4H-SiC, Li substituting for C, 4H phase, k site of the C sublattice, net charge -1, off-center relaxation of Li to a vacancy–interstitial-type geometry by DFT-HSE06 (remark: from a small supercell, whose images affect the defect strongly) => shortest Li–C distance among the neighbors of Li and of its initial site 1.99 Å, Li–C stretching force constant for the nearest C among the neighbors of Li and of its initial site 3.0 eV/Å², Li–C distance for the 2nd to 3rd nearest C atoms among the neighbors of Li and of its initial site 2.03 Å, Li–C stretching force constant for the 2nd to 3rd nearest C atoms among the neighbors of Li and of its initial site 2.1 eV/Å², interatomic distance from Li to each of its 2 nearest Si among the neighbours of Li and of its original site 2.16 Å, Li–Si stretching force constant for the 2 nearest Si atoms among the neighbors of Li and of its initial site 6.3 eV/Å²
reaction TiCl4(g) + SiCl4(g) + 4 H2(g) → TiSi(s) + 8 HCl(g) by r2SCAN+rVV10//rev-vdW-DF2 (remark: this method missed its lab check, putting depositions too far uphill) => ΔE$_{el}$ for the reaction 6.54 eV, reaction Gibbs energy at 200 °C with all gaseous species at partial pressures of 1 bar 5.08 eV, reaction Gibbs energy at 300 °C with all gaseous species at partial pressures of 1 bar 4.77 eV, reaction Gibbs energy at 400 °C with all gaseous species at partial pressures of 1 bar 4.47 eV
bare Ge(100), with buckled dimers (p(2×2)), Br atom (bonded to Ge of the surface) of reacted HBr (split into Br (on Ge) and H (on Ge)), coverage 0.78 per nm² by HSE06 ΔSCF on r2SCAN+rVV10 geometries (remark: not checked against measurements; other products may be lower) => Br 3d5/2 BE shift (reference: Br attached to H in HBr vapor) -3.98 eV
gas-phase dissociative electron attachment e⁻ + Ge(OH)(dmap) → Ge(dmap)⁻ (rearranged) + OH, dmap: 1-dimethylamino-2-propoxo by ωB97M-V//ωB97X-D3(BJ) (remark: not checked against measurements) => 0 K thermochemical threshold energy 4.40 eV
Al$_7$BN$_8$ (Cm), As in an interstitial position, ordered alloy by DFT-r2SCAN => arsenic Bader net charge at a total defect charge of -3 -0.67 e
amorphous SiO$_2$ with 4.1 OH/nm², reaction O-[C3H9Si]* + ZrCl4 → O-ZrCl3* + [C3H9Si]Cl at a full inhibitor layer of (dimethylamino)trimethylsilane (bound by SiMe3(NMe2) + H* → SiC3H9* + C2H7N; 2.8 per nm²), less one molecule per cell,, 1.45 nm² supercell, gas pressure 10 Pa by transition-state theory on optB88-vdW//r2SCAN+rVV10 (remark: not checked against measurements; one patch of a glass that a learned potential made; the slab has a lower form; with estimated vibrations) => log10(k/s⁻¹) from the adsorbed state at 250 °C -3.4
Mo(110) surface reaction step Zn(C$_2$H$_5$)$_2$F(s) + MoF$_4$(s) → Mo(C$_2$H$_5$)F$_4$(s) + Zn(C$_2$H$_5$)F(s), with (s) denoting an adsorbed surface species by harmonic transition-state theory on rev-vdW-DF2 (remark: this method missed its lab check on barriers; the barrier may be far too high, as the path may not begin at the reactant's lowest pose; only an estimate, as no saddle converged) => 300 °C reverse rate constant per site at unit coverages, log10(k/s⁻¹) 4.2
slab model of the orthorhombic Pca21 Hf$_{0.5}$Zr$_{0.5}$O$_2$ (100) surface (free-standing, 6 cation layers), polar along c, alternating Hf/Zr cation planes, lateral lattice relaxed (areas as cut), bare surfaces named after the polarization direction as cut by r2SCAN+rVV10 (remark: not checked against measurements; the film left that phase as it relaxed, and what it became depends on the search; the k-mesh can miss a band edge) => ionization energy (IE) of the surface toward which the polarization points 8.38 eV, IP (P⁻ surface) 8.39 eV, E$_{ea}$ (positively polarised face) 3.89 eV, electron affinity χ of the negatively poled surface 3.89 eV, calculated bandgap energy (counting any surface states) 4.49 eV
thermal ALD of RuAl on Al-terminated RuAl(100) from Ru(C6H6)(chd), then Al(C2H5)3, doses: 10 Pa for 2 s then 100 Pa for 10 s, with 5 s purges, chd: 1,3-cyclohexadiene by a mean-field microkinetic model on r2SCAN+rVV10//rev-vdW-DF2 (worse than guessing on published processes) (remark: this model missed its lab check; growth from the precursor alone may be false; the model has no sink for the precursor's carbon, so any that stays limits growth; no growth of RuAl; that may be false, as this functional puts deposition too far uphill; not yet steady) => net Al growth per cycle at 100 °C 0.0084 atoms/nm², net Ru growth per cycle at 100 °C 0.00 atoms/nm²
ZnO (P6$_3$mc), bromine on the oxygen site at the (10$\bar{1}$0) inversion domain boundary (IDB*), defect charge of +1 by DFT-r2SCAN => bromine Bader net charge at the nearest site to the fault plane -0.57 e, d$_{min}$(Br–X) at the site nearest the fault plane, X = any neighboring atom 2.428 Å, net atomic charge of Br from Bader analysis, far from the fault -0.56 e, Br nearest-neighbour distance far from the fault plane 2.452 Å
amorphous silicon oxyfluoride (SiOF) whose F atomic fraction is 7% (represented by Si$_{36}$F$_8$O$_{68}$), reaction Si-F + H2 → Si-H + HF of one molecule with one Si-F bond, scissile bond 1.58 Å, one site picked for low product energy, Si reaction center bound to 1 F and 3 O, departing F bound to 1 Si by r2SCAN+rVV10 (remark: the glass is a bond-switching model) => ΔE$_{ZPE}$ (free gas + empty glass → pre-reactive complex) 0.10 eV, change in zero-point energy from the isolated gas molecule and empty glass to the transition state 0.14 eV, ZPE of products minus ZPE of reactants (free gas and empty glass as reactants, by-product removed to the gas phase) 0.15 eV
Sb_Sn defect in a free-standing SnO monolayer by dielectric-dependent range-separated hybrid r2SCAN (remark: one charge is never the lowest in HSE06 (negative U); such values missed their lab check) => ε(+1/0) − E$_v$ 3.44 eV, E$_c$ − ε(+1/0) 2.18 eV, ε(+1/0) − E$_{vac}$ -3.62 eV, ε(0/−1) − E$_v$ 3.32 eV, E$_c$ − ε(0/−1) 2.30 eV, ε(0/-1) − E$_{vac}$ -3.74 eV
the gas-phase ion-pair formation e⁻ + RhF3 → RhF2⁺ + F⁻ + e⁻ by B2GP-PLYP-D3(BJ)//ωB97X-D3(BJ) (remark: not checked against measurements) => 0 K thermochemical threshold energy 9.87 eV
reaction Rh(cod)(Cp)* → Rh(cod)* + (Cp)* on Rh(111) precovered with 3.8 NH per nm², 1.57 nm² cell, cod: 1,5-cyclooctadiene by harmonic transition-state theory on RPBE//rev-vdW-DF2 (remark: only an estimate, as no saddle converged; may be too fast, as any rise to the separated fragments isn't counted; the reactant is unbound in this method, so this means little) => decadic logarithm of the forward rate coefficient in s⁻¹ at 200 °C 1.4, decadic logarithm of the forward rate coefficient in s⁻¹ at 300 °C 3.3, decadic logarithm of the forward rate coefficient in s⁻¹ at 400 °C 4.7
the reaction NH3* → NH2* + H* on Al-terminated Al3Ti(110) by r2SCAN+rVV10//rev-vdW-DF2 (remark: the same calculation in rev-vdW-DF2 missed its lab check) => intrinsic activation energy of the surface step, from the adsorbed reactant 1.28 eV, E$_{TS}$ − E(gas-phase reactant) 0.36 eV
amorphous InGaZnO4, O atom (bonded to 2 In and 1 Ga; 3.54 Å from the defect) at an O vacancy (charge 0; the missing O was bonded to 3 In and 1 Zn; nearest metals In at 1.7 Å, Zn at 1.7 Å, In at 2.3 Å, In at 2.6 Å and Ga at 3.6 Å) by HSE06 on r2SCAN geometries (remark: such values missed their lab check; a learned potential made the glass) => ¹⁷O QCC (C_Q) 6.26 MHz
Si(110), with one H on each top Si atom, SiH4 adsorbed, 1.25 nm² cell by transition-state theory on ωB97M-V//r2SCAN+rVV10 (remark: not checked against measurements) => base-10 logarithm of the rate constant for desorption of the intact molecule in s⁻¹ at 150 °C 12.4, base-10 logarithm of the rate constant for desorption of the intact molecule in s⁻¹ at 250 °C 12.6, base-10 logarithm of the rate constant for desorption of the intact molecule in s⁻¹ at 350 °C 12.8, base-10 logarithm of the rate constant for desorption of the intact molecule in s⁻¹ at 450 °C 12.8
SiCl$_2$F$_2$ adsorbed on Si-terminated MnP-type RhSi(011) (axes b < a < c) by rev-vdW-DF2 => F–Si bond length in the adsorbate 1.58 Å, Si–Cl bond length in the adsorbate 2.02 Å
ThCr2Si2-type YIr$_2$Si$_2$, grain-boundary-free, perfectly rough surfaces (p = 0), orientationally averaged by RPBE + a Boltzmann size-effect model (remark: not checked against measurements; its bulk resistivity comes from a calculation that missed its lab check) => ρ$_{film}$ (5 nm, 295 K) 41.4 μΩ-cm, ρ$_{film}$ (10 nm, 295 K) 32.0 μΩ-cm, ρ$_{film}$ (20 nm, 295 K) 27.0 μΩ-cm, ρ$_{film}$ (50 nm, 295 K) 24.0 μΩ-cm
amorphous In-Ga-Zn oxide (In:Ga:Zn = 1:1:2), Zn atom (with a share of the trapped electrons; neighbours O at 1.94 and 2.01 Å; nearest metal Zn at 2.50 Å; 3.21 Å from the defect) at an O vacancy holding one H (charge -1; as H on metal; the missing O was bonded to 1 Ga and 2 Zn; nearest metals Ga at 1.8 Å, Zn at 2.0 Å, Zn at 2.6 Å, Zn at 3.2 Å and Zn at 3.7 Å) by DFT-r2SCAN (remark: not checked against measurements; a learned potential made the glass; it may ionize in a larger cell; metals trap two of the electrons, and in HSE06 such forms are almost never as stable as charge +1; includes a lasting rearrangement of the glass; without the cell's charged background, about 0.2 eV higher per unit of positive charge; with the core hole its sign may differ) => Zn 1s XPS binding energy shift (initial-state approximation) referenced to the mean of all Zn sites in the defect-free film 0.89 eV, change in the atom's initial-state Zn 1s binding energy on introducing the defect 0.54 eV
Si replacing Hf in the Mo(110)/m-HfO$_2$(010)/Mo(110) MIM stack, interface #1, 2.9 Å from the electrode's outermost atomic layer, first shell of 1 Mo and 5 O, 9.4×10¹³/cm² by DFT-PBEsol (remark: one site in one model; includes another atom's leaving its site) => electrons donated by the defect to the electrode (Bader) -0.73, Bader charge of the Si atom 1.95 e
a-In$_2$O$_3$, In atom (neighbours O at 2.09, 2.14, 2.15 and 2.23 Å; nearest metal In at 3.17 Å; 1.87 Å from the defect) with the most spin in its sphere at an O vacancy (charge +1; the missing O was bonded to 3 In; nearest metals In at 1.9 Å, In at 2.0 Å, In at 2.9 Å, In at 3.6 Å and In at 3.7 Å) by HSE06 on r2SCAN geometries (remark: not checked against measurements; a learned potential made the glass; it may ionize in a larger cell; this method's Ga and In couplings were 30 to 70% too small in two measured radicals; the isotropic part lacks core polarization; this form is never the stable one in HSE06) => a$_{iso}$(¹¹⁵In) 2439 MHz, A$_{min}$(¹¹⁵In) (hyperfine principal value of smallest magnitude) 2382 MHz, principal hyperfine parameter A$_{ii}$ of ¹¹⁵In (second largest in magnitude) 2385 MHz, principal hyperfine parameter A$_{ii}$ of ¹¹⁵In (largest in magnitude) 2550 MHz
Cu$_2$O(100) with a bridging OH density of 5.6 nm⁻², as a model of the native oxide on Cu, reaction Ru(C6H6)(chd) → C12H13Ru* + H* (by C-H scission, and then H2O leaves to the gas, taking the surface's OH with it; Ru(C6H6)(chd) = (benzene)(1,3-cyclohexadiene)ruthenium), 1.43 nm² supercell, gas pressure 10 Pa by transition-state theory on optB88-vdW//r2SCAN+rVV10 (remark: r2SCAN+rVV10 missed its lab check on sticking probabilities; a lower path may exist) => Arrhenius parameter E$_a$ for the rate constant from the adsorbed state at 250 °C 1.45 eV, log10(k/s⁻¹) from the adsorbed state at 250 °C -0.7, log10(k$_{rev}$/s⁻¹) at 250 °C 0.7, log10 of the reactive uptake coefficient at 250 °C -9.9
wurtzite AlN (P63mc), Si on N's site, net spin 2 μB at charge +1 and 1 μB at charge 0 by DFT-r2SCAN (remark: such energies were too low in their lab check) => vertical emission energy for radiative electron capture at charge state +1 2.39 eV, E$_{abs}$ for electron photoemission to the conduction band from q = 0 (vertical) 3.86 eV, E$_{em}$ for hole capture at q = 0 (vertical, if radiative) 1.04 eV, vertical optical ionization energy, hole to the valence band, initial charge state +1 2.52 eV
amorphous indium gallium zinc oxide with an atomic ratio of In:Ga:Zn = 3:2:1, Zn atom (bonded to 5 O at 1.93 to 2.12 Å), melt-quench model no. 2, without defects by r2SCAN with semicore states (remark: such values missed their lab check; a learned potential made the glass) => nuclear quadrupole coupling constant C_Q of ⁶⁷Zn 25.9 MHz
gaseous AlH2(OEt), name: ethoxodihydridoaluminium by binary-encounter-Bethe (BEB) theory on Hartree-Fock orbitals with an ωB97M-V threshold (remark: not checked against measurements) => electron-impact total ionization cross section (TICS) at 12 eV 0.240 Å², electron-impact total ionization cross section (TICS) at 15 eV 1.21 Å², electron-impact total ionization cross section (TICS) at 20 eV 3.57 Å², electron-impact total ionization cross section (TICS) at 30 eV 7.01 Å², electron-impact total ionization cross section (TICS) at 50 eV 9.80 Å², electron-impact total ionization cross section (TICS) at 70 eV 10.4 Å²
the aqueous cleavage of the Si-N bond of SiF3-NHSiH3 (a cluster model of silicon nitride) by acid hydrolysis with H3O⁺, 3 further explicit waters, etchant at 1 mol/L, associative path by ωB97M-V/SMD//B3LYP-D4 (remark: this method missed its lab check; a structure keeps a stray imaginary mode; probably too high, as the hydronium must stay beside the bond) => E$_{elec}$ rel. to isolated reactants (2nd intermediate, adduct) -69.9 kJ/mol
aqueous oxidation of the Si-Si bond of SiH2-SiH2 in the ring SiH2(SiH2)3 (a cluster model of amorphous silicon) by peracetic acid, stepwise oxidative pathway, 1 M etchant, 3 added explicit waters by ωB97M-V/C-PCM//B3LYP-D4 (remark: this method missed its lab check) => Gibbs free energy barrier at 25 °C (largest rise from the reactants or any preceding minimum) 105.1 kJ/mol, base-10 logarithm of the per-bond Eyring rate in s⁻¹ at 25 °C and an etchant concentration of 1 mol L⁻¹ -5.6
Si-N cleavage reaction in the SiN_x wet etch by aqueous HCl (model cluster Si(NH$_2$)$_2$(OH)-NHSiH$_3$), 3 additional explicit water molecules, 1 M preassociated etchant, associative pathway by r2SCAN-D4/SMD//B3LYP-D4 (remark: this method missed its lab check; probably overstates the barrier, as another protonated group would leave first; ωB97M-V's Si-N barriers are far below those from measured etch rates) => Gibbs free energy barrier at 25 °C (largest rise from the reactants or any preceding minimum) 108.0 kJ/mol, lg(k/s⁻¹) per bond from Eyring theory at 25 °C and c(preassociated etchant) = 1 mol/L -6.1
Al$_2$O$_3$(0001) (α phase, clean surface), C atom (in CHO2; bonded to H and 2 O) of reacted HCOOH (split into CHO2 (on Al) and H (on O)), 0.73 nm⁻² coverage by r2SCAN on r2SCAN+rVV10 geometries (remark: other products may be lower; less sure, as electrons probably drifted into a level that the hole pulls down) => C Bader charge (core-hole state, incl. hole charge) 0.51 e, adsorbate Bader electron gain in the core-hole state (overstates charge transfer) 0.28
InAs, Ca substituting for In, defect charge -1, conc. 1E20 cm-3, temp. 300 K, relaxation-time approx., w/o free-carrier scattering by PBEsol (partly with r2SCAN force constants) + T-matrix and Boltzmann transport (remark: the same calculation in r2SCAN missed its lab check on dopants that give free carriers; the defect's scattering is probably a little low; the host's gap nearly or wholly closes in this functional) => frequency below which phonons carry 50% of the heat 0.79 THz, phonon mean free path ℓ at which the normalised accumulated κ is 50% 150 nm
reaction Ni(iPr-dad)2(g) + 4 SiH2I2(g) → NiSi2(s) + iPr-dad(g) + 2 SiI4(g) + CH3CHCH2(g) + CH2CCH2(g) + 2 HCN(g) + 6 H2(g), iPr-dad: 1,4-diisopropyl-1,4-diazabutadiene by RPBE//rev-vdW-DF2 (remark: this method missed its lab check, putting depositions too far uphill) => ΔE$_{el}$ for the reaction 3.68 eV, reaction Gibbs energy at 200 °C with all gaseous species at partial pressures of 1 bar -2.58 eV, reaction Gibbs energy at 300 °C with all gaseous species at partial pressures of 1 bar -3.69 eV, reaction Gibbs energy at 400 °C with all gaseous species at partial pressures of 1 bar -4.80 eV